Calculated properties

Formula, System, Functional, Remark, Electronic part (gas phase) of the Gibbs activation barrier at 25 °C [kJ mol⁻¹], Implicit solvation term in ΔG‡ (25 °C) [kJ mol⁻¹], Zero-point correction to the Gibbs free energy barrier at 25 °C [kJ mol⁻¹], Thermal enthalpy term ΔH‡_therm of the Gibbs energy of activation at 25 °C [kJ mol⁻¹], Activation entropy term −TΔS‡ at 25 °C [kJ mol⁻¹]
H3O⁺-assisted hydrolysis of SiH(GeH3)2–GeH3 (a cluster mimicking SiGe) at the Si–Ge bond in water, "3 further explicit waters, etchant at 1 mol/L, direct path with no adduct", ωB97M-V/SMD//B3LYP-D4, "this method missed its lab check; probably too high, as the hydronium must stay beside the bond; ωB97M-V's barriers for Ge and SiGe are far above those from measured etch rates", 213.7, -100.3, -1.5, -4.0, 62.9
H3O⁺-assisted hydrolysis of ScCl2(H2O)–NHSc(OH)2(H2O) (a cluster mimicking ScN) at the Sc–N bond in water, "3 further explicit waters, etchant at 1 mol/L, hydrolysis", ωB97M-V/SMD//B3LYP-D4, "this method missed its lab check; the metal has fewer neighbors than in many solids, so may react far more easily than its film; the metal may hold too few waters; ωB97M-V's barriers on metals are below measured ones; forms with a further bridge, which can be much lower, were left out", 89.6, -24.9, -1.6, -4.2, 8.4